Calculated properties

Ca₄PbSeI₂ (P2/m) / optB88-vdW (remark: doubtful: the gap is so narrow that the bands may be crossed or inverted) / calculated smallest direct gap 0.145 eV
Cu₂MoCl₆ (R3̄), (0001) biaxial strain, ε_∥ = +1.5%, ε_⊥ = 0 / r²SCAN+D3(BJ) / total magnetic moment per atom 0.2 μB/atom